Calculated properties

According to r2SCAN+rVV10, a free-standing (111) film of 5 cation layers cut from monoclinic (P21/c) ZrO2 (in-plane lattice relaxed, with areas as cut, bare) (remark: not checked against measurements) has an effective co-ordination number of cation layer 1, counting inwards from each face and averaging the two of 5.6, an effective co-ordination number of cation layer 2, counting inwards from each face and averaging the two of 6.6 and an effective co-ordination number of cation layer 3, counting inwards from each face and averaging the two of 6.7.
According to r2SCAN+rVV10, an unsupported 6-cation-layer HfO2 (100) slab cleaved from the tetragonal P42/nmc phase (indices in the a, b, c = 3.6, 3.6, 5.2 Å setting, adsorbate-free) (remark: not checked against measurements; the film left that phase as it relaxed, and what it became depends on the search) has an effective co-ordination number of cation layer 1, counting inwards from each face and averaging the two of 5.6, an effective co-ordination number of cation layer 2, counting inwards from each face and averaging the two of 6.5 and an effective co-ordination number of cation layer 3, counting inwards from each face and averaging the two of 6.4.
At the r2SCAN+rVV10 level, a free-standing (001) slab of polar orthorhombic (Pca21) Hf0.5Zr0.5O2 with 12 cation layers (c-axis polarization, plane-by-plane Hf/Zr alternation, 1 extra F⁻ on the + surface and as many F in place of O on the − surface per 26 Å² cell) (remark: not checked against measurements) shows an effective coordination number in cation layer 1, counted from the positively polarized surface of 5.3, an effective coordination number in cation layer 2, counted from the positively polarized surface of 6.9, an effective coordination number in cation layer 3, counted from the positively polarized surface of 6.8, an effective coordination number in cation layer 4, counted from the positively polarized surface of 6.8, an effective coordination number in cation layer 5, counted from the positively polarized surface of 6.8 and an effective coordination number in cation layer 6, counted from the positively polarized surface of 6.8.